Simulation summary

GGA-PBE predicts that HfSnO4 [P-42_1m] has a formation energy of -2.57 eV per atom. r²SCAN predicts that Mg10InAs [Amm2] (remark: doubtful: it includes the strain energy of another functional's geometry) has a formation energy of -0.05 eV per atom. PET-OMAD-S (machine-learned potential) gives AgBiBa6N2 [P-6m2] a formation energy of -0.56 eV per atom. LAK predicts that Sc2Ge2S5 [P-3m1] (remark: doubtful: it includes the strain energy of another functional's geometry) has a formation energy of -1.19 eV per atom. MACE-MPA-0 (machine-learned potential) gives ordered Sn0.25Si0.75 [P3] a formation energy of 0.09 eV per atom. LDA predicts that Mg2ZnAs2P4 [P-42m] has a formation energy of -0.03 eV per atom. r2SCAN+SOC predicts that WGeSi [Amm2] (remark: doubtful: it includes the strain energy of another functional's geometry) has a formation energy of -0.05 eV per atom. GGA-PBE gives HfNbN2 [P-6m2] a formation energy of -1.38 eV per atom.